Computed values

Calculations on GeSSe (P3m1) with PBE+D3 yield a lowest optical phonon at the zone centre (negative if imaginary) of 137.2 cm⁻¹.
Calculations on Zr3Cu4Pb2 (P-62m) with PBE (remark: doubtful: it includes the strain energy of another functional's geometry) yield a formation energy of -0.10 eV/atom.
Calculations on Mg$_{2}$HgTe$_{3}$ (P3m1) with PBE+D3(BJ) yield an electron effective mass of 0.08 m_e.
Calculations on hcp Al (P6$_{3}$/mmc) (+1% biaxial strain in the (0001) plane, other dimensions held) with rVV10 yield a density of states within about 0.2 eV of the Fermi level of 0.430 states/eV per atom, a mean Fermi velocity of 14.76 10⁵ m/s, an energy relative to the unstrained cell of 1.992 meV/atom and a mean in-plane stress, positive in tension of 1.874 GPa.
Calculations on PbNi$_{3}$PtSi (P3m1) (on the lattice of PtNi3GeSi) with PBE yield a density of states within about 0.4 eV of the Fermi level of 0.481 states/eV per atom.
In experiments on ZrLi2F6 (P-31m), a = 4.97, c = 4.66 Å. With PBE, we obtain for ZrLi$_{2}$F$_{6}$ (P$\bar{3}$1m) a lattice constant a of 5.045 Å, a lattice constant c of 4.698 Å, a density of 3.514 g/cm³ and a mean distance to the nearest neighbour of 2.041 Å.
Calculations on GaAl$_{2}$Au$_{3}$Se$_{6}$ (Cm) with PBEsol yield a mean distance from the Se site to its 4 nearest neighbours of 2.545 Å.
With SCAN, we obtain for Ge2BiGaTe5 (P3m1) (P3m1 order with 10% unlike pairs) a density of states within about 0.4 eV of the Fermi level of 0.322 states/eV per atom.
Calculations on NiCo$_{2}$Fe$_{2}$ (I4mm) (+3.6% shear strain between [110] and [001]) with PBEsol yield a mean distance to the nearest neighbour of 2.361 Å, a shortest distance from Fe to its first shell of neighbours of 2.366 Å and a longest distance from Fe to its first shell of neighbours of 2.808 Å.
With LDA, we obtain for Al$_{2}$NP (P$\bar{6}$m2) a hole mass (harmonic mean over directions) of 1.359 m_e.
Calculations on Ni$_{2}$PdZrSi$_{4}$ (Pm) (+1.5% biaxial strain in the (001) plane) with r2SCAN yield a volume of 14.4 Å³/atom.
Calculations on gamma-AlTi (P4/mmm) (+1.2% biaxial strain in the (100) plane) with LDA yield a density of states within about 0.2 eV of the Fermi level of 0.878 states/eV per atom, a mean Fermi velocity of 3.813 10⁵ m/s, an energy relative to the unstrained cell of 3.267 meV/atom and a mean in-plane stress, positive in tension of 2.691 GPa.
With PET-OMat-S (machine-learned potential), we obtain for Ag$_{2}$LiNa$_{2}$F$_{5}$ (Imm2) (at 6 GPa) a volume of 12.2 Å³/atom.
Calculations on Co3V2Si4 (P-3m1) with r2SCAN (remark: doubtful: it includes the strain energy of another functional's geometry) yield a formation energy of -0.27 eV/atom.
Calculations on antiperovskite Rh3ErC with revPBE+U yield a magnetic moment of 0.60 μB/atom.
In the lab, Pt (Fm-3m) shows a shear modulus of 60.4 GPa (polycrystal), a Young's modulus of 173 GPa (fcc), a C11 of 347 GPa (fcc) and a C12 of 250.7 GPa (single crystal, 300 K). With PBE, we obtain for Pt (Fm$\bar{3}$m) a density of states within about 0.2 eV of the Fermi level of 1.885 states/eV per atom, a mean Fermi velocity of 4.117 10⁵ m/s, a shear modulus (Hill average) of 62.84 GPa, a Young's modulus (Hill average) of 174.3 GPa, an elastic constant C11 of 322.8 GPa and an elastic constant C12 of 224.5 GPa.